DFT results

According to r²SCAN, tetragonal Sn₃Mn₈Ca₄Na₄Sb₅ in P4mm has an enthalpy of formation of -0.54 eV atom⁻¹.
At the HSE06 level, TlTaO3F2 in Cc shows a calculated E_gap of 2.91 eV.
According to r2SCAN with the gap of HSE06, with independent particles, rhombohedral Sc₂PbSe₄ in R3̄m (gap: HSE06, wavelength: 365, period: 100, width: 30, height: 150) has a refractive index n of the film at 365 nm of 4.33 and an extinction coefficient k of the film at 365 nm of 2.15.
At the r²SCAN level, cubic Co₃V₃O in Fd3̄m shows a maximum local magnetic moment of 2.05 Bohr magnetons, a μ0M of 1.20 T, a spin polarization ratio at the Fermi energy (absolute value) of 64 % and an energy by which FM order is favored over the best competing order of 49 meV per magnetic atom.
According to r²SCAN, Sc4Zr3Ge2N10 in P-3m1 has a ρ_calc of 5.46 g/cc, an E_compound − E_competing phases of 51 meV/atom, a cohesion energy of 6.25 eV atom⁻¹ and a D(EF) of 0.14 per eV per atom.
At the r²SCAN level, MnCu2 in I4/mmm shows a maximum local magnetic moment of 3.81 Bohr magnetons, a μ0M of 1.23 T, a spin polarization ratio at the Fermi energy (absolute value) of 16 % and an energy by which FM order is favored over the best competing order of 121 meV per magnetic atom.
According to r²SCAN, trigonal TiCu₂BaTe₄ in P3₁21 has a volume of 31.1 Å^3/atom.
According to r2SCAN+DMFT at 600 K with no U on the anions, Ni2SiO4 in Pnma has a threshold energy hν for an absorption coefficient of 5 per μm (insulator, DMFT) of 5.3 eV, an α_sol (200 nm film, DMFT) of 0.0 %, a DMFT absorption coefficient at 633 nm of 0.0 per μm, a reflectivity at 633 nm (DMFT) of 8 % and an Eg (paramagnetic, DMFT optics) of 4.0 eV.
At the r2SCAN+U level, rhombohedral CuNdO₃ in R3̄c shows a bulk modulus K of 182 GPa.
According to r²SCAN, zinc-blende AlP in F-43m has a r2SCAN electronic dielectric constant of 7.32. When it is measured, the electronic permittivity is 7.56.
According to r²SCAN, tetragonal AuO₂ in P4₂/mnm has a net magnetization of 0.00 μB/atom.
At the r²SCAN level, orthorhombic Mg₂SeS in Pna2₁ shows a modulus of elasticity in shear of 19 GPa and a Young's modulus of 51 GPa.